DFT results

According to r2SCAN-D4//ωB97X-D3(BJ), the gas-phase dissociative electron attachment e⁻ + Rh(O)H2 → RhH2 + O⁻ (remark: not checked against measurements) has a minimum energy thermochemically required for the reaction at 0 K of 2.41 eV.